Task: estimate the r²SCAN+U result for calcite-type FeBO3 (R-3c).
Answer: density 4.23 g/cm³
When FeBO3 (R-3c) is measured, the density is 4.28 g/cm³ (trigonal, 298 K, X-ray density).

Task: estimate the r2SCAN result for tetragonal Fe4GeSi4 (P4mm).
Answer: density 6.77 g/cm³, energy above competing phases 65 meV/atom, cohesive energy 4.76 eV/atom and states at Fermi level 0.16 per eV per atom

Task: estimate the r2SCAN result for orthorhombic MgCu4O3 (Immm).
Answer: density 5.83 g/cm³, energy above competing phases 251 meV/atom, cohesive energy 4.10 eV/atom and states at Fermi level 0.30 per eV per atom

Task: estimate the r²SCAN+rVV10 result for tetragonal Ca3Li6Rb2B24F8 (P4/mmm).
Answer: density 2.77 g/cm³ and cohesive energy 5.45 eV/atom

Q: What does r2SCAN give for Cu2RhO2F (P63/mmc)?
A: The density is 7.04 g/cm³, the energy above competing phases is 221 meV/atom, the cohesive energy is 4.07 eV/atom and the states at Fermi level is 0.73 per eV per atom.

Q: What does r2SCAN give for tetragonal Zr10Ba6O11 (P4mm) (spin polarisation off)?
A: The density is 5.41 g/cm³, the cohesive energy is 6.03 eV/atom and the states at Fermi level is 0.597 per eV per atom.

Task: estimate the r2SCAN result for orthorhombic Mn4WNb7Ge2 (Pmm2).
Answer: density 9.00 g/cm³, energy above competing phases 57 meV/atom, cohesive energy 5.45 eV/atom and states at Fermi level 0.64 per eV per atom

Q: What does r²SCAN+U give for monoclinic Co13Cu5O24 (Cm)?
A: The density is 6.26 g/cm³ and the energy above competing phases is 4 meV/atom.